At the DFT (r2SCAN) level, BaAl2O(BO3)2 (space group R32) shows a mean atomic volume of 14.9 Å³/atom.
According to hybrid DFT (HSE06), Sn_Ga-Ga_Zn in InGaZnO₄ (space group P2/m) (an ordered alloy) has a total magnetization for charge state q = +2 of 0 Bohr magnetons.
According to DFT (r2SCAN), the Vac_Te⁰ defect in Ag₄(SO₄)Te (space group P2₁3) (Te-rich) has a formation energy of 2.05 eV.
At the DFT (r2SCAN) level, cubic antiperovskite Ca₃GeO (210) (space group Pm-3m) (top layer a half-occupied layer of CaGe, then Ca₂O, from the bulk band edges) shows an IP of 2.65 eV.
According to r²SCAN+rVV10, a small electron polaron in MgCdGe₂As₄ (space group I-4) (remark: no self-trapped carrier was found) has a trapping energy of 0.00 eV.
According to DFT (r2SCAN), paraelectric BaAl₂O₄ (10-11) (top layer a half-occupied layer of O, then O and Al) has a shift of the outer O atoms toward the vacuum, relative to the slab midplane of -0.11 Å.
According to DFT (r2SCAN), Cᵢ diffusion in rock-salt MgO (q = 0, unpaired electrons: 2) (remark: this method missed its lab check) has a three-dimensional diffusion barrier of 2.91 eV.
According to r²SCAN+rVV10, a neutral S vacancy in GeS2 (space group P42/nmc) (S-rich) has a formation energy of 1.58 eV.
According to hybrid DFT (HSE06), the (110) surface of Mg3Nb2O8 (space group C2/m) (ending in half a plane of Mg over O, O, Mg and Nb, from the bulk band edges) has an IP of 7.01 eV.
At the DFT (r2SCAN) level, Au₂(Se₂O₅)(SeO₃)₂ (space group C2/c) shows a hull distance of 0.0 meV atom⁻¹, an E_coh of 3.41 eV per atom, a density of 5.65 g/cc and a SOC-corrected formation energy of -0.584 eV per atom.
According to r²SCAN with HSE06 band edges, O on N's site in Li5La5Si4N12 (space group P-4b2) (site 8i at 0.03 0.33 0.81, in the growth that favours it most) (remark: further charges may be stable) has an E_form at the VBM (q = +1) of -2.18 eV and an E_form at the VBM (q = 0) of 1.30 eV.
At the DFT (r2SCAN) level, the (10-11) surface of Ta5Al3C (space group P63/mcm) (ending in Ta2C over TaAl) shows a work function Φ of 4.11 eV.
At the hybrid DFT (HSE06) level, Li₃Ba₂NbN₄ (001) (space group C2/c) (top layer Li, then BaN, from the bulk band edges) shows a conduction band minimum below the vacuum level of 0.01 eV.
According to hybrid DFT (HSE06), O on As's site in SrCa8As6 (space group R-3) has an ε(+1/0) − Ev of 1.54 eV, an Ec − ε(+1/0) of 0.51 eV, an ε(0/-1) − Ev of 1.95 eV and an Ec − ε(0/-1) of 0.09 eV.
At the r²SCAN+rVV10 level, the random-alloy phase of CdSi₀.₈₇₅Ge₀.₁₂₅As₂ (space group I-42d) shows a formation energy of -0.18 eV per atom.
According to hybrid DFT (HSE06), ZnC₂O₄ (010) (space group P2₁/c) (top layer 2 O, then C, from the bulk band edges) has an IP of 9.07 eV.